Simulation summary

At the DFT (r2SCAN) level, a Ga atom (bonded to 4 O; to 5 O without the defect; 2.96 Å from the defect) at an O vacancy holding one H (charge -1; as H on metal; the missing O was bonded to 2 In and 1 Ga; nearest metals Zn at 1.5 Å, In at 1.9 Å, Zn at 2.1 Å, Zn at 2.6 Å and Ga at 3.0 Å) in non-crystalline InGaZnO₄ formed by cooling at 270 kelvin per picosecond (remark: not checked against measurements; a learned potential made the glass; metals trap two of the electrons, and in HSE06 such forms are almost never as stable as charge +1; includes a lasting rearrangement of the glass; without the cell's charged background, about 0.2 eV higher per unit of positive charge; with the core hole its sign may differ) shows an initial-state Ga 1s binding-energy shift (relative to its element's mean in the defect-free film) of -0.14 eV and an initial-state Ga 1s binding-energy shift (relative to the same atom without the defect) of 0.20 eV.